First-principles data

| formula | case | functional | remark | quadrupole coupling C_Q of ¹⁷O [MHz] | field-gradient asymmetry η |
|---|---|---|---|---|---|
| amorphous oxide of In and Zn in the atomic ratio 1:3 | O atom (bonded to 1 In and 3 Zn at 1.91 to 2.15 Å), non-defective cell, melt-quench realization 2 | r²SCAN | such values missed their lab check; a learned potential made the glass; the sign means little, as η is near 1 | -1.58 | 0.90 |